Computed values

a Ga dangling bond (backed by three N) with added H near the interface of Al2O3 on Al0.25Ga0.75N(0001), 0.8 Å into the Al0.25Ga0.75N from interface 1, the Ga face, (0001), of Al0.25Ga0.75N against Al2O3 | DFT-HSE06 (remark: one site in one model; a lower structure may be missing; the passivant doesn't stay bonded at the defect; the defect moves or rebonds away from this site; this method missed its lab check) | (+2/0) charge transition level above the VBM of Al0.25Ga0.75N: 1.51 eV
near-interface V_N, Si3N4 on the polar faces of Al0.25Ga0.75N, 1.2 Å into the amorphous Si3N4 from interface 1, the metal face, (0001), of Al0.25Ga0.75N against Si3N4, at a site bonded to 1 Ga + 2 Si | DFT-HSE06 (remark: one site in one model; this method missed its lab check) | (+3/+1) charge transition level above the VBM of Al0.25Ga0.75N: 1.03 eV | depth of the (+3/+1) level below the Al0.25Ga0.75N conduction band minimum: 2.69 eV | E_t − E_v (+3/+1), a-Si3N4: 0.35 eV | (+3/+1) charge transition level below the CBM of amorphous Si3N4: 4.10 eV